First-principles data

When Ag on Zn's site in wurtzite ZnO in P63mc (charge -1, no free-carrier scattering, averaged over directions) is calculated with HSE06 (partly with r2SCAN force constants) + T-matrix and Boltzmann transport (remark: the same calculation in r2SCAN missed its lab check on dopants that give free carriers; the defect's scattering is probably a little low), the κ_lat(300 K) at a defect concentration of 1×10¹⁷ cm⁻³ is 54.0 W/m-K, the k_L (300 K, defect conc. 1e18 cm⁻³) is 52.7 W/m-K, the 300 K lattice thermal conductivity at a defect density of 1E19 cm-3 is 46.8 W/m-K, the lattice heat conductivity for 1 × 10²⁰ defects per cubic centimetre at room temperature is 30.5 W/m-K and the κ_lat(300 K) at a defect concentration of 1×10²¹ cm⁻³ is 11.8 W/m-K.
We ran r2SCAN+rVV10 on Ruddlesden-Popper Sr3Ti2O7 (stress-free, space group I4/mmm, the ideal Ruddlesden-Popper cell's axes a ≤ b) (remark: this method missed its lab check) and found that its soft-mode dielectric strength normalised to the sum over all polar phonons (E ∥ a) is 0.26 and its Δε_soft/ε_ion along b is 0.26.
We ran DFT (r2SCAN) on Sn at the Σ3 (112)[1-10] symmetric tilt grain boundary in fcc Ir (one solute atom per 0.72 nm²) (remark: this method missed its lab check) and found that its minimum segregation energy over all sites, relative to a substitutional site in bulk Ir (negative if bound) is -0.59 eV.
We ran DFT (PBEsol) on Pd at the coincidence interface of Ru(0001) with β-Si3N4(0001) (interfacial solute density of one atom per 1.58 nm², 25:3 surface cells in coincidence at 30°, Si3N4 side strained by 2.6% and 2.6%) (remark: the same calculation in r2SCAN missed its lab check; an idealized interface, with no sites tried inside the Si3N4; the fracture surfaces are metastable; includes a transfer of charge that parted faces wouldn't have) and found that its change in Griffith work of interfacial separation per solute atom (Rice-Wang, negative if embrittling), solute on the Si3N4 fracture surface is 0.49 eV.
When the reaction Ru(Me-amd)2(CO)2* → Ru(Me-amd)2(CO)* + CO* on Ru(10-15) precovered with 5.9 NH per nm² (1.69 nm² cell, Me-amd: N,N'-dimethylacetamidinate) is calculated with harmonic transition-state theory on rev-vdW-DF2 (remark: this method missed its lab check on clean surfaces' barriers; the layer rearranges into a higher form than its reference, and a lower one may exist; the search may have missed a lower arrangement of the layer; any barrier to entering the layer is left out; may be too fast, as any rise to the separated fragments isn't counted), the log10 of the unblocked reaction probability per gas-surface encounter at 300 °C (no blocking by the layer) is 0.0.
We ran HSE06 ΔSCF on r2SCAN geometries on S on O's site next to Ta on Hf's site in monoclinic HfO2 in P21/c (charge +1, on the O site with 3 Hf at 2.04 to 2.14 Å, atom: S with 1 Ta at 2.32 Å, 4 Hf at 2.40 to 3.21 Å and 8 O at 2.64 to 2.99 Å, part of the defect) (remark: such values missed their lab check, which had only other elements) and found that its S 2p binding energy minus that of sulfur substituting for oxygen in charge state 0 is 0.50 eV.
We ran r2SCAN+rVV10//rev-vdW-DF2 on the RuCl4* + AlH3* → AlH3Cl* + RuCl3* step on the (110) surface of RuAl with mixed Al/Ru termination (remark: the same calculation in rev-vdW-DF2 missed its lab check; only an estimate, as no saddle converged; the slab's lower magnetic state isn't used; further bonds break past the saddle) and found that its reaction barrier referenced to the separately adsorbed reactants is 1.10 eV.
We ran PBEsol on HSE06 geometries on titanium at the silicon position adjacent to nitrogen at the carbon position (Ti_Si–N_C) in 4H-silicon carbide (4H polytype, charge 0, spin 1/2, on the hexagonal site of C and the quasi-cubic site of Si, about Cs symmetry, nucleus: Ti with 3 C at 2.01 to 2.13 Å and 1 N at 2.11 Å, part of the defect and with the most spin) and found that its spin density integrated over the atom's Voronoi cell is 0.666 electrons.